DFT results

GAM gives CuAg(001) in P21/m (17.9 Å film) a work function Φ of 4.13 eV. DFT (LDA) gives Ni3Rh(111) in Pm-3m (8.2 Å film) (remark: doubtful: it includes the strain energy of another functional's geometry) a surface energy σ of 2.43 J/m2. PET-OMat-S (machine-learned potential) gives GaAgLa6 in I4/mmm a Hill-averaged shear modulus GH of 17.27 GPa, a polycrystalline Young's modulus (Hill) of 43.69 GPa, an elastic constant C11 of 55.75 GPa, an elastic constant C12 of 18.30 GPa, an elastic constant C13 of 25.19 GPa and an elastic constant C33 of 34.73 GPa. DFT (LDA) gives a selenium-on-sulfur substitution in B1 PuS (1 in 16) (remark: doubtful: it includes the strain energy of another functional's geometry) a substitution energy E_sub of 0.93 eV. DFT (LDA) predicts that a neutral O vacancy (site 3 of 8) in BiTeO4 in Cc (24-atom cell, from the pure elements) (remark: doubtful: it includes the strain energy of another functional's geometry) has a formation energy of 2.61 eV. TASK gives a neutral palladium vacancy (site 2 of 5) in BiAuPd14 in P4/mmm (32-atom cell) a D(E) averaged from about 0.4 eV below to about 0.4 eV above EF of 1.195 states/eV per atom. HSE12 predicts that SnCdPb2Se4 in R3m has a calculated minimum direct band gap of 0.795 eV. B1WC predicts that AlGaO3 in R3c has a volume of 8.9 Å3/atom.